gaseous WClBr4, name: tetrabromochlorotungsten by ωB97M-V//ωB97X-D3(BJ) (remark: not checked against measurements) -> first adiabatic ionization energy 8.58 eV, adiabatic electron affinity 3.71 eV, anion VDE 3.84 eV
polar orthorhombic (Pca21) Hf0.5Zr0.5O2 with Se on 3.12% of the anion sites, cell relaxed to zero stress, single Hf16Zr16O62Se2 SQS, all units switched together through Pbcm, oxygen penetrating the cation planes by HSE06 on r2SCAN+rVV10 geometries (remark: not checked against measurements) -> energy barrier to polarisation reversal, ΔEb 112.5 meV per formula unit
cubic CoSi2 [#225], random substitution of cobalt by rhodium, mean over directions with stationary atoms, defect-to-lattice-site ratio 12.1:100, or 36% of the cobalt positions by PBEsol + Kubo-Greenwood -> residual resistivity ρ0 36.6 μΩ cm, ratio of residual resistivity ρ0 to defect content 3.0 μΩ cm per % of sites
amorphous ternary oxide containing gallium and zinc in a mole ratio of 2 to 1, Ga atom (neighbours O at 1.84, 1.89 and 1.89 Å; H at 1.56 Å; nearest metal Zn at 3.15 Å; 1.56 Å from the defect) at an O vacancy holding two H (charge 0; as two H on metals; the missing O was bonded to 2 Ga and 1 Zn; nearest metals Ga at 2.0 Å, Zn at 2.0 Å, Ga at 2.3 Å, Ga at 3.2 Å and Ga at 3.2 Å) by HSE06 ΔSCF on r2SCAN geometries (remark: not checked against measurements; a learned potential made the glass) -> EB(Ga 2p) − ⟨EB(Ga 2p, defect-free film)⟩ -0.22 eV
wurtzite AlN with Zn on 16.7% of the cation sites and Hf on 16.7% of the cation sites, (0001) film at 0% biaxial strain, one quasi-random Al32Zn8Hf8N48 cell, uniform polarization reversal through the layered hexagonal structure by DFT (PBEsol) (remark: the same calculation in r2SCAN+rVV10 missed its lab check; real films switch at far lower fields) -> intrinsic switching field from the maximum slope of the energy path, forward 24.9 MV/cm, intrinsic switching field from the maximum slope of the energy path, backward 24.8 MV/cm
one Sc atom on free-standing monolayer 1H-WSe2 with a vacancy of one W and three of its Se neighbours (cut from the upper face), where it lands from below by r2SCAN+rVV10 -> net atomic charge of Sc from Bader analysis 1.55 e, atomic moment of scandium by Hirshfeld analysis 0.00 μB, spin moment of the whole cell (N↑ − N↓) 1 μB, shortest Sc-Se distance 2.53 Å, shortest Sc-W distance 2.90 Å
amorphous In-Zn oxide (In:Zn = 1:2), O atom (bonded to 3 In and 1 Zn; 3.27 Å from the defect) at interstitial H (charge -1; as a hydroxyl; nearest metals Zn at 2.3 Å, Zn at 2.5 Å, In at 2.6 Å, In at 2.6 Å and In at 2.8 Å) by LAK on r2SCAN geometries (remark: such values missed their lab check; a learned potential made the glass; it may ionize in a larger cell; metals trap two of the electrons, and in HSE06 such forms are almost never as stable as charge +1; includes a lasting rearrangement of the glass) -> ¹⁷O quadrupole coupling C_Q (eQV_zz/h) -0.72 MHz
cleavage of Ti(CH3)Cl3* into Ti(CH3)Cl2* + Cl* on an Al3Ti(110) slab terminated by Al and pre-covered by 7.1 CH3 per nm², supercell area of 1.4 nm² by harmonic transition-state theory on optB88-vdW//rev-vdW-DF2 (remark: the same calculation in rev-vdW-DF2 missed its lab check on clean surfaces' barriers; the layer has a lower arrangement that the search missed; the surface itself rearranges; the layer rearranges into a higher form than its reference, and a lower one may exist; the search may have missed a lower arrangement of the layer; the layer is metastable; a lower path may have been missed; only an estimate, as no saddle converged; may be too fast, as any rise to the separated fragments isn't counted) -> base-10 logarithm of the reaction probability per incident gas molecule at 300 °C, if not blocked by the layer -15.9
wurtzite AlN [P63mc], Ga on Al's site next to Zn on Al's site, charge 0, spin 1/2, about Cs symmetry by DD-PBE0 on HSE06 geometries -> total spin population on the Al atoms 0.00 electrons, total spin population on the Ga atoms 0.00 electrons, total spin population on the N atoms 0.95 electrons, total spin population on the Zn atoms 0.05 electrons
monoclinic InGaZnO4 [#10], Co(Ga) defect, Ga and Zn ordered in rows, charge -1, spin 3/2, about Cs symmetry, nucleus: Co with 5 O at 2.00 to 2.26 Å, part of the defect and with the most spin by hybrid DFT (HSE06) (remark: transition-metal guests' couplings missed their lab check; the orbital term is left out, and may be large) -> isotropic HFC a_iso for cobalt-59 -157 MHz, axial hyperfine interaction constant b for Co-59 (A∥ = a + 2b) -12.4 MHz
gas-phase reaction MoCp2 + B(OH)(OSiH3)2 → MoH(OB(OSiH3)2)Cp2, second reactant: a molecular model of boron's hydroxyl; surface modeled: silica by r2SCAN-D4//ωB97X-D3(BJ) (remark: not checked against measurements) -> heat of reaction ΔH at 298 K -122.0 kJ mol⁻¹
HfZrO4 [Pc], Pt on Hf's site, polar orthorhombic phase, Hf and Zr in alternate (001) planes, charge -3, spin 1/2, about C1 symmetry, nucleus: Zr with 7 O at 2.07 to 2.32 Å, 3.9 Å from the atom with the most spin by PBEsol on HSE06 geometries (remark: not checked against measurements; this charge is never the stable one; the sign means little, as η is near 1) -> quadrupole interaction constant eQV_zz/h for zirconium-91 23.3 MHz
Pmc21 MgZnO2 doped with 2.6×10^21 cm^-3 Sb on Mg sites (12.5% substitution), ordered alloy, neutral dopants (periodic supercell), pristine r2SCAN lattice, site symmetry Cs, spin-orbit coupling excluded by HSE06 on r2SCAN geometries (remark: not checked against measurements; the host is distorted throughout the cell; another form is close in energy, and other methods may prefer it; one dopant per cell can't show mixed charge states) -> number of free charge carriers in the host bands per impurity atom 0.00
rhombohedral Bi2Te3, Ag(i) defect by r2SCAN+rVV10 -> Bader charge on Ag for defect charge state q = +1 0.20 e
SiC [P63mc], C vacancy at the Si core of the Frank partial of vacancy type, 4H polytype, Burgers vector 1/4[0001], line along ⟨11-20⟩, fault plane (0001), lowest core structure found, one defect per 12.3 Å of line by dielectric-dependent r2SCAN hybrid on r2SCAN geometries (remark: the same calculation in r2SCAN missed its lab check in Si; may include the metastable core's own relaxation) -> defect–dislocation binding energy at midgap EF, q = 0 at the core and q = +2 in the bulk, positive for attraction 2.90 eV
amorphous ternary oxide containing indium and zinc in a mole ratio of 1 to 5, O atom (neighbours Zn at 2.02 Å (which has 3 O), Zn at 2.05 Å (4 O), Zn at 2.08 Å (4 O), Zn at 2.11 Å (4 O), Zn at 2.17 Å (4 O); 2.75 Å from the defect) at an O vacancy (charge 0; the missing O was bonded to 4 Zn; nearest metals Zn at 1.7 Å, Zn at 1.8 Å, Zn at 1.9 Å, Zn at 2.1 Å and Zn at 3.2 Å), broadening = 1 eV, energy calibrated to expt. ZnO peak by r2SCAN with a full core hole (remark: such values missed their lab check; a learned potential made the glass; it may ionize in a larger cell) -> X-ray absorption onset E_onset at the O K edge (0.25 Mb criterion) 532.01 eV, O K-edge absorption centroid position in the 528–548 eV window 538.23 eV, position of the 1st of 2 absorption peaks at the O K edge 535.3 eV, E_peak (O K-edge XAS, 2nd of 2 peaks) 544.9 eV
regular Ge-Ge bond with added O near the interface of nitrided GeO2 on Ge(001), distance from interface 2 into the Ge: 1.1 Å by DFT (r2SCAN) (remark: one site in one model; one charge is only metastable; the defect moves or rebonds away from this site; its rebonding leaves an atom further out short of a bond; the same calculation in HSE06 missed its lab check) -> +2/0 CTL with respect to the VBM of Ge -0.59 eV
tetragonal TiO2 [#141], anatase, (011)[100] shear, remaining stresses relaxed to zero by DFT (r2SCAN) -> volume strain εV under 1.4% applied shear strain 0.0 %, volume strain εV under 3.5% applied shear strain 0.0 %, volume strain εV under 7% applied shear strain -0.1 %, volume strain εV under 10.5% applied shear strain -0.1 %, volume strain εV under 12.2% applied shear strain -0.2 %, volume strain εV under 14% applied shear strain -0.3 %
hexagonal V2AlC [#194], vacancy-mediated Mo diffusion, substitutional on the Al site, paired with V_Al by DFT (r2SCAN) -> magnetic moment of Mo at the transition state 0 μB, relaxation volume at the saddle point -0.1 Å^3, shortest Mo-V interatomic distance at the saddle point 2.43 Å, shortest Mo-Al interatomic distance at the saddle point 2.54 Å
uncovered, distorted (100) face of TaN in its cubic phase, F atom (bonded to C, and to Ta of the surface) of intact adsorbed hexafluorobutadiene, at a coverage of 0.65/nm² by r2SCAN+rVV10 (remark: the thin slab distorts; the surface is metastable, as it has a lower form; at best metastable, as a reacted form is lower) -> length of the F–C bond 1.47 Å, length of the F-Ta bond to the substrate 2.45 Å, height above the topmost non-hydrogen atom of the adsorbate-free surface 1.5 Å
bond cleavage in adsorbed SiBrN(CH3)2 yielding SiN(CH3)2* + Br* on the Mo/Si termination of tetragonal MoSi2(110) by harmonic transition-state theory on rev-vdW-DF2 (remark: this method missed its lab check on barriers; the saddle has no imaginary mode on a rigid slab) -> log10 of the forward rate constant in s⁻¹ at 200 °C 10.5, log10 of the forward rate constant in s⁻¹ at 300 °C 11.1, log10 of the forward rate constant in s⁻¹ at 400 °C 11.6, log10 of the site-normalized backward rate constant in s⁻¹ at unit coverages, 300 °C 9.2
H-terminated Si(110) (one H per surface Si atom), etch step H2O2(g) → H2O (near the surface, with no covalent bond to it) + O (on the site's own Si and its neighbour H), with the surface's Si-H (the named bond) parted (the first reaction of H2O2 near the Si-H end group's bond of (*Si)(*SiH)2SiH), cell area 1.25 nm² by HSE06-D3(BJ)//r2SCAN+rVV10 (remark: its k-points omit Γ, so the gap may be too wide) -> calculated electronic gap of the starting thin slab model, counting surface states 2.51 eV, energy of the highest occupied state of the initial slab, referenced to vacuum -5.54 eV, E_LUMO − E_vac of the slab before reaction -3.03 eV, calculated thin-slab band gap including surface states at the transition state 1.71 eV, calculated thin-slab band gap including surface states with the products adsorbed 2.51 eV
[Ni(NH3)4(H2O)2]³⁺(aq), octahedral, one unpaired electron by B3LYP-D4/C-PCM with no outer waters -> highest harmonic vibrational frequency 3810 cm^-1
hydroxylated monoclinic ZrO2(001), with 7.5 bridging OH per nm², surface O atom (bonded to H and 2 Zr, and to Al of the adsorbate; 0.1 Å above the adsorbate-free surface's top heavy atom) beside the adsorbed product of the step O-H* + AlCl3 → O-AlCl2* + HCl, coverage 0.93 per nm² by r2SCAN ΔSCF on r2SCAN+rVV10 geometries (remark: its lab check passed, but had no case like this; the product may have lower forms) -> binding energy Eb of the oxygen 1s level with respect to the vacuum level of the surface without adsorbates (calibrated to one measured line) 537.16 eV, ΔEB(O 1s) relative to the substrate line 2.14 eV, initial-state term of ΔEB(O 1s) relative to the substrate line 0.83 eV, final-state (screening) contribution to the O 1s binding energy shift from the substrate line 1.31 eV
monoclinic HfO2 [#14], Cu(i)-Si(Hf) associate, charge +2, spin 1/2, about C1 symmetry, nucleus: O with 1 Cu at 1.92 Å and 3 Hf at 2.13 to 2.17 Å, 1.92 Å from the atom with the most spin by hybrid DFT (HSE06) -> smallest-magnitude principal value of the ¹⁷O hyperfine tensor -13.9 MHz, ¹⁷O HFC principal value Aii (second largest in magnitude) -14.1 MHz, principal component of A(¹⁷O) with the largest absolute value -54.4 MHz, core-polarization contribution to the ¹⁷O isotropic hyperfine coupling constant 10.4 MHz
perovskite BaTiO3 with 6 Nd for Ba and 6 Al for Ti in 8 formula units, one quasi-random cell, stress-free, space group Ama2, pseudocubic axes a ≤ b ≤ c, single domain at 0 K and fixed strain by DFT (PBEsol) (remark: not checked against measurements; its symmetry isn't settled; one mode may be slightly unstable) -> εr along a between E = −1 and +1 MV/cm 37.3, induced dipole moment per unit volume along a at 1 MV/cm 3.22 μC/cm², stored energy density at 1 MV/cm along a 1.61 J/cm³
amorphous ternary oxide containing gallium and zinc in a mole ratio of 1 to 5, Zn atom (neighbours O at 1.93, 1.98, 2.01 and 2.09 Å; nearest metal Zn at 2.76 Å; 2.12 Å from the defect) at an O vacancy holding one H (charge 0; as H on metal; the missing O was bonded to 4 Zn; nearest metals Zn at 1.8 Å, Zn at 1.9 Å, Zn at 2.1 Å, Zn at 2.4 Å and Zn at 3.6 Å) by DFT (r2SCAN) (remark: not checked against measurements; a learned potential made the glass; the isotropic part lacks core polarization; this form is never the stable one in HSE06) -> ⁶⁷Zn isotropic hyperfine parameter A_iso 15.1 MHz, zinc-67 principal hyperfine parameter A of smallest magnitude 14.0 MHz, intermediate-magnitude principal value of the ⁶⁷Zn hyperfine tensor 14.6 MHz, largest-magnitude principal value of the ⁶⁷Zn hyperfine tensor 16.7 MHz
amorphous In-Ga oxide (In:Ga = 1:2), metal with a share of the trapped electrons at an O vacancy (charge 0) by HSE06 on r2SCAN geometries (remark: such values missed their lab check, which had only other elements; a learned potential made the glass; some sites may ionize in a larger cell; some sites include a lasting rearrangement of the glass) -> mean absolute nuclear quadrupole coupling constant C_Q of indium-115 across the 5 sites with 5 bonded oxygen neighbours 289 MHz
amorphous ternary oxide containing indium and gallium in a mole ratio of 1 to 1, In atom (neighbours O at 2.05, 2.15 and 2.30 Å; nearest metal Ga at 3.18 Å; 3.12 Å from the defect) with the most spin in its sphere at an O vacancy holding one H (charge 0; as H on metal; the missing O was bonded to 3 In and 1 Ga; nearest metals Ga at 2.1 Å, In at 2.5 Å, In at 2.7 Å, In at 3.2 Å and In at 3.2 Å) by DFT (r2SCAN) (remark: a learned potential made the glass; this form is never the stable one in HSE06) -> s-orbital spin population in the atom's PAW sphere 0.220 electrons, p component of the local spin magnetization in the PAW sphere 0.107 electrons, d-orbital spin population in the atom's PAW sphere -0.005 electrons
(101) face of α-cristobalite (SiO2) bearing 4.9 single silanols (≡Si–OH) per square nanometre, reaction O-Si(SiCl3)Cl2* + OH → O-Si(SiCl3)Cl(OH)* + Cl (ligand's substitution by a radical; following O-H* + Si2Cl6 → O-Si(SiCl3)Cl2* + HCl; the grafted Si is bonded to one O of the surface; SiCl3 = trichlorosilyl), cell area 1.63 nm² by RPBE//r2SCAN+rVV10 (remark: not checked against measurements) -> adsorption energy E_ads of the reactant (negative = exothermic) 0.02 eV, energy of the separated products relative to the separated reactants -0.80 eV, E(separated products) − E(separated reactants) at the best site found -1.03 eV, net energy change for adsorption plus surface reaction, starting from separated reactants and excluding product desorption -0.65 eV, energy change on desorption of the product molecule (adsorbed → gas) -0.15 eV
a (100) superlattice of anatase TiO2 and SiO2, 2 and 2 cation planes in turn, stress-free, space group P2/m by DD-PBE0 on r2SCAN+rVV10 geometries (remark: not checked against measurements) -> calculated electronic band gap 5.03 eV
single N atom on free-standing nanoporous graphene (one hexagon of six C atoms removed, 6 pore-edge atoms substituted by O), at its landing spot on the sheet by r2SCAN+rVV10 -> max. harmonic vib. freq. of the guest (frozen host) 1056 cm^-1, harmonic wavenumber ν̃ of the 2nd highest guest mode (rigid membrane) 782 cm^-1, 3rd highest harmonic vibrational frequency of the guest (sheet fixed) 437 cm^-1